First-principles data

orthorhombic Mg2ZnHgSTe3 in No. 25 ((001) in-plane biaxial strain of -1%) was studied in DFT-PBEsol, where its mean atomic volume equals 29.1 A^3/atom.